Simulation summary

HISS gives C_O close to the interface of the a-SiO2/a-InGaZnO4 heterostructure, model no. 2 (3.7 Å into the amorphous InGaZnO4 from interface 1) (remark: one site in one model; shallow levels aren't counted; includes a wider rearrangement of the stack) a Fermi-level-independent charge state in the band gap of amorphous InGaZnO4 of 6 e.